| formula | symmetry | system | theory | result |
|---|---|---|---|---|
| InMgPt | I4mm, no. 107 | (1 0 0) facet, slab thickness = 12.1 Å | PBEsol | WF 4.04 eV |
| AgBiSnS4 | Imma | Ti substituting for Sn, 1 in 4 | GW (G0W0@r²SCAN) | theoretical largest Eg near the Fermi energy 0.714 eV; theoretical energy gap between occupied and unoccupied states 0.714 eV |